Calculated properties

compound	symmetry	case	theory	remark	surface energy γ [J/m^2]
hexagonal PdEuP	No. 194	(11-20) surface plane, 6.2-Å-thick slab	DFT-PBEsol	-	1.4
Rb4Hg2O	C2/m	(110) surface, 8.2 Å film	DFT-HSE06	doubtful: it includes the strain energy of another functional's geometry	0.1
tetragonal In2CuAu6	No. 136	(1 1 0) surface plane, 12.5-Å-thick slab	AM05	doubtful: it includes the strain energy of another functional's geometry	1.2
ZrNiBi	F-43m	(110) surface, 4.4 Å film	DFT-HSE06	doubtful: it includes the strain energy of another functional's geometry	1.2
TiVRuSn	F-43m	(110) surface, 8.9 Å film	DFT-r2SCAN	-	2.0
orthorhombic EuF3	No. 62	(1 0 0) surface plane, 9.9-Å-thick slab	DFT-r2SCAN	-	1.0
monoclinic SnLa2BaO6	No. 14	(0 0 1) surface plane, 13.1-Å-thick slab	DFT-PBEsol	-	1.2
orthorhombic SnLi2K2Te4	No. 42	(1 1 0) surface plane, 17.3-Å-thick slab	DFT-PBEsol	-	0.2
V8Cr	I4/mmm	(100) surface, 4.4 Å film	MACE-MPA-0 (machine-learned potential)	-	2.8
ScAu5	P-62m	(10-10) surface, 13.0 Å film	PET-OMAD-S (machine-learned potential)	-	1.2
orthorhombic Ti2HfSb	No. 63	(0 0 1) surface plane, 5.9-Å-thick slab	DFT-PBEsol	-	2.0
rhombohedral Cd3Mg2S3Se2	No. 160	(11-20) surface plane, 8.3-Å-thick slab	DFT-HSE06	-	0.4
tetragonal Nb3Ti4	No. 139	(1 1 0) surface plane, 9.2-Å-thick slab	DFT-HSE06	doubtful: it includes the strain energy of another functional's geometry	2.0
rhombohedral Zr3N2	No. 167	(0001) surface plane, 10.4-Å-thick slab	r²SCAN+rVV10	doubtful: it includes the strain energy of another functional's geometry	2.9
tetragonal FeScC2	No. 129	(1 0 0) surface plane, 9.9-Å-thick slab	SevenNet-0 (machine-learned potential)	-	1.7
Zr2TiN2	C2/m	(010) surface, 4.6 Å film	DFT-r2SCAN	-	1.7